formula	method	remark	result
a-Hf<sub>0.65</sub>Zr<sub>0.35</sub>ON<sub>0.667</sub>	r2SCAN with HSE06's shift	a learned potential made the glass	theoretical Tauc gap 3.23 eV; refractive index at 633 nm 2.461
a-(SnO<sub>2</sub>)<sub>0.542</sub>(SiO<sub>2</sub>)<sub>0.271</sub>(ZrO<sub>2</sub>)<sub>0.146</sub>(Ga<sub>2</sub>O<sub>3</sub>)<sub>0.042</sub>	r2SCAN with HSE06's shift	a learned potential made the glass	theoretical Tauc gap 3.35 eV; refractive index at 633 nm 1.931
amorphous Si59B41 oxynitride with 34% N	r2SCAN with HSE06's shift	a learned potential made the glass	theoretical Tauc gap 5.00 eV; refractive index at 633 nm 1.634
a-(In<sub>2</sub>O<sub>3</sub>)<sub>0.439</sub>(SiO<sub>2</sub>)<sub>0.403</sub>(SnO<sub>2</sub>)<sub>0.158</sub>	r2SCAN with HSE06's shift	a learned potential made the glass	theoretical Tauc gap 3.01 eV; refractive index at 633 nm 1.902
a-(ZrO<sub>2</sub>)<sub>0.693</sub>(Ta<sub>2</sub>O<sub>5</sub>)<sub>0.307</sub>	r2SCAN with HSE06's shift	a learned potential made the glass	theoretical Tauc gap 4.88 eV; refractive index at 633 nm 2.168
a-Ge<sub>32</sub>As<sub>18</sub>Te<sub>28</sub>Se<sub>22</sub> (at.%)	r2SCAN with HSE06's shift	a learned potential made the glass; this method failed a lab check: Tauc gap, between like materials	theoretical Tauc gap 0.694 eV
a-Si<sub>0.95</sub>B<sub>0.05</sub>O<sub>0.573</sub>N<sub>0.935</sub>	r2SCAN with HSE06's shift	a learned potential made the glass	theoretical Tauc gap 5.13 eV; refractive index at 633 nm 1.831
a-Si<sub>0.52</sub>Ba<sub>0.35</sub>Zr<sub>0.13</sub>O<sub>1.326</sub>N<sub>0.216</sub>	r2SCAN with HSE06's shift	a learned potential made the glass	theoretical Tauc gap 4.49 eV; refractive index at 633 nm 1.779
a-(HfO<sub>2</sub>)<sub>0.571</sub>(La<sub>2</sub>O<sub>3</sub>)<sub>0.143</sub>(TeO<sub>2</sub>)<sub>0.286</sub>	r2SCAN with HSE06's shift	a learned potential made the glass	theoretical Tauc gap 4.01 eV; refractive index at 633 nm 2.060
a-(ZrO<sub>2</sub>)<sub>0.6</sub>(WO<sub>3</sub>)<sub>0.4</sub>	r2SCAN with HSE06's shift	a learned potential made the glass	theoretical Tauc gap 4.18 eV; refractive index at 633 nm 2.078
a-Hf<sub>0.8</sub>Mg<sub>0.2</sub>O<sub>0.881</sub>N<sub>0.612</sub>	r2SCAN with HSE06's shift	a learned potential made the glass	theoretical Tauc gap 3.52 eV; refractive index at 633 nm 2.332
a-(Al<sub>2</sub>O<sub>3</sub>)<sub>0.299</sub>(ZrO<sub>2</sub>)<sub>0.39</sub>(SiO<sub>2</sub>)<sub>0.195</sub>(HfO<sub>2</sub>)<sub>0.117</sub>	r2SCAN with HSE06's shift	a learned potential made the glass	theoretical Tauc gap 5.52 eV; refractive index at 633 nm 1.868